First-principles data

1. WMoS3Se (P3m1), -4.5% uniaxial strain along [0001], other dimensions held: PBE+D3(BJ) mean nearest-neighbour distance 2.419 Å, minimum first-shell distance around S 2.399 Å, maximum distance from S to its first-shell neighbors 2.400 Å
2. TiSnSe4 (P2/m), on the lattice of ZrSnSe4: PBE+D3(BJ) mean nearest-neighbour distance 2.619 Å, ⟨d⟩ from the Ti site to its 6 NNs 2.598 Å